cubic boron arsenide, +2.4% biaxial strain in the (001) plane, other dimensions held
functional: PBEsol
mean distance to the nearest neighbour: 2.103 Å
shortest distance from B to its first shell of neighbours: 2.103 Å
longest distance from B to its first shell of neighbours: 2.103 Å

silver, +3% shear strain between [110] and [001]
functional: PBEsol
mean distance to the nearest neighbour: 2.835 Å
shortest distance from Ag to its first shell of neighbours: 2.835 Å
longest distance from Ag to its first shell of neighbours: 2.896 Å